First-principles data

La2YSnN (No. 123)
functional: DFT-PBEsol
bulk modulus B0: 82 GPa

In2Al2N3As (No. 25)
functional: DFT-PBEsol
lowest zone-centre optic mode frequency (negative when imaginary): 65.83 cm-1

TiTa2C2 (Immm)
functional: PET-OMAD-S (machine-learned potential)
arithmetic mean of the Voigt and Reuss shear moduli: 129.0 GPa
Hill-averaged Young's modulus: 323.3 GPa
Poisson's ratio νH in the Hill approximation: 0.253
polycrystalline longitudinal sound velocity: 5.806 km/s
isotropic aggregate VS: 3.338 km/s
Debye temperature (elastic): 476.3 K

FeNi2Ge (Fm-3m)
functional: optB88-vdW
magnetization M: 0.80 μB/atom